LLF (space group I4<sub>1</sub>/a, tetragonal) / r²SCAN / field gradient Vzz (Li) 0.12 ×10²¹ V/m² / field gradient's asymmetry (Li) 0.00 / quadrupole coupling size (Li) 0.116 MHz / highest NQR line (Li) 0.058 MHz / field gradient Vzz (Lu) -5.42 ×10²¹ V/m² / field gradient's asymmetry (Lu) 0.00
jokokuite (MnSO<sub>4</sub>·5H<sub>2</sub>O) / r2SCAN+U+rVV10 / other spins edge below the valence band top 1.85 eV / other spins edge above the conduction band bottom 0.23 eV
Ba<sub>2</sub>AgSb<sub>3</sub> (space group Fmmm, orthorhombic) / r2SCAN+rVV10 / mean interband ε2 from 800 to 2500 nm 12
CaPd6Ag5 (space group Immm) / r²SCAN / field gradient Vzz (Ca) -0.24 ×10²¹ V/m² / field gradient's asymmetry (Ca) 0.86 / quadrupole coupling size (Ca) 0.239 MHz / highest NQR line (Ca) 0.047 MHz
PtCuAg (space group P3m1, trigonal) / r²SCAN / mean Bader charge (Pt) -0.30 e / mean Bader charge (Cu) 0.24 e / mean Bader charge (Ag) 0.06 e
Cr<sub>2</sub>TiS<sub>4</sub> (space group Cm, monoclinic) / HSE / calculated least direct gap 0.65 eV
YNi<sub>3</sub>Al<sub>2</sub> (space group P6/mmm, hexagonal) / r²SCAN / states at the Fermi level 0.46 per eV per atom
Ca3P2S8 (space group P-3m1) / r²SCAN / volume 22 Å³/atom
Zn<sub>3</sub>CrN<sub>4</sub> (space group Pmn2<sub>1</sub>, orthorhombic) / r²SCAN / electron density of states mass 3.9 m_e / effective density of conduction states at 300 K 1.9e+20 per cm³ / distance to the next conduction band 0.00 eV / hole mass 1.1 m_e / hole density of states mass 1.1 m_e / effective density of valence states at 300 K 2.9e+19 per cm³
Fe4Pt5Ga (space group P4/mmm) / r²SCAN / formation energy -0.4 eV/atom
ZnSn<sub>2</sub>F<sub>6</sub> (space group P2<sub>1</sub>/c, monoclinic) / r²SCAN / mean Bader basin volume (Zn) 8.4 Å³ / mean Bader basin volume (Sn) 26.3 Å³ / mean Bader basin volume (F) 15.8 Å³
Ba3Hf2VO9 (space group C2/m) / r2SCAN+U / elastic constant (C44) 107 GPa / elastic constant (C55) 112 GPa / elastic constant (C66) 105 GPa / elastic constant (C15) 12.7 GPa / elastic constant (C25) 2.1 GPa / elastic constant (C35) 6.5 GPa
Sr<sub>2</sub>Mg<sub>3</sub>H<sub>10</sub> (space group C2/m, monoclinic) / HSE / calculated band gap 3.9 eV
AgCdRhF<sub>6</sub> (space group P4<sub>2</sub>nm, tetragonal) / r²SCAN / mean electron effective mass 1.60 m_e
manganese(II) hexafluorotitanate (space group R-3, rhombohedral) / r2SCAN+U / gap slope with pressure -94.5 meV/GPa / calculated gap slope with log volume 0.94 eV / calculated least direct gap slope with log volume 0.92 eV / log moment slope with log volume 0.01 / hydrostatic bulk modulus 9.9 GPa
Cs<sub>2</sub>AsS<sub>5</sub> (space group P-1, triclinic) / r2SCAN+rVV10 shifted to the HSE06 gap / refractive index at long wavelengths 2.09 / electronic permittivity 4.36 / refractive index at 589 nm 2.20 / birefringence at long wavelengths 0.191 / birefringence at 589 nm 0.226 / Abbe number 11